Computed values

r2SCAN meta-GGA gives La5Pb3Se (P6_3/mcm, hexagonal) a mean Bader basin volume (La) of 26.2 Å³, a mean Bader basin volume (Pb) of 45.3 Å³ and a mean Bader basin volume (Se) of 29.0 Å³.
r2SCAN meta-GGA predicts that InGaHfF6 (C2, monoclinic) has an electrons per atom (filled shells, Ga 4p) of 0.5, a band centre from the valence band top (filled shells, Ga 4p) of -3.63 eV, an electrons per atom (filled shells, Hf 5d) of 1.5, a band centre from the valence band top (filled shells, Hf 5d) of -5.11 eV, an electrons per atom (filled shells, F 2p) of 5.6 and a band centre from the valence band top (filled shells, F 2p) of -4.15 eV.
r²SCAN+rVV10 predicts that ZnIn2Bi (R3m, rhombohedral) has a mean Bader basin volume (Zn) of 19.1 Å³, a mean Bader basin volume (In) of 24.9 Å³ and a mean Bader basin volume (Bi) of 35.0 Å³.
r2SCAN meta-GGA predicts that Y2CoIrAl4 (Amm2, orthorhombic) has an elastic constant (C44) of 35.7 GPa, an elastic constant (C55) of 58.2 GPa and an elastic constant (C66) of 94.5 GPa.
r²SCAN+rVV10 predicts that CsCaBi (P4/nmm, tetragonal) has a quadrupole coupling size (Ca) of 1.58 MHz, a highest NQR line (Ca) of 0.339 MHz, a field gradient Vzz (Bi) of 8.72 ×10²¹ V/m², a field gradient's asymmetry (Bi) of 0.00, a quadrupole coupling size (Bi) of 89.0 MHz and a highest NQR line (Bi) of 14.8 MHz.
r²SCAN+rVV10 gives TlCe4S8 (C2/m, monoclinic) a volume of 31.8 Å³ per atom.
r2SCAN meta-GGA gives Eu3Zr(PO4)4 (Cm) a volume of 12.3 Å³ per atom.
r²SCAN+U gives CaMnSbO6 (P-31c) a sizes of spin moments (with spin-orbit coupling, Mn) of 2.52 μB and a net spin moment (with spin-orbit coupling) of 2.00 μB per formula unit.